Calculated properties

## Al substituting for Ti at the Σ3 (112)[1-10] symmetric tilt grain boundary in rock-salt TiN, one solute atom per 0.88 nm²
RPBE results
remark: not checked against measurements
segregation energy at the most stable site, relative to a substitutional site in bulk TiN (negative = favorable segregation): -0.09 eV